BaPdO<sub>3</sub> [P6<sub>3</sub>cm] by DFT-r2SCAN → mean onsite force constant of the barium atoms 81 N/m, mean onsite force constant of the palladium atoms 606 N/m, mean onsite force constant of the oxygen atoms 184 N/m
Ti<sub>2</sub>ZnC MAX phase by DFT-r2SCAN → mean onsite force constant of the titanium atoms 232 N/m, mean onsite force constant of the zinc atoms 50 N/m, mean onsite force constant of the carbon atoms 261 N/m
SrAgTeF [P4/nmm] by DFT-r2SCAN → mean onsite force constant of the silver atoms 35 N/m, mean onsite force constant of the strontium atoms 80 N/m, mean onsite force constant of the tellurium atoms 83 N/m, mean onsite force constant of the fluorine atoms 60 N/m
RbLaSe<sub>4</sub> [P4/nbm] by r2SCAN+rVV10 → mean onsite force constant of the rubidium atoms 30 N/m, mean onsite force constant of the lanthanum atoms 123 N/m, mean onsite force constant of the selenium atoms 98 N/m
gamma-orthorhombic B by DFT-r2SCAN → mean onsite force constant of the boron atoms 341 N/m
LaCrTeO<sub>6</sub> [P-31c] by r2SCAN+U → mean onsite force constant of the lanthanum atoms 149 N/m, mean onsite force constant of the chromium atoms 390 N/m, mean onsite force constant of the tellurium atoms 740 N/m, mean onsite force constant of the oxygen atoms 225 N/m
CoMnSe<sub>2</sub> [P-4m2] by r2SCAN+rVV10 → mean onsite force constant of the cobalt atoms 90 N/m, mean onsite force constant of the manganese atoms 130 N/m, mean onsite force constant of the selenium atoms 110 N/m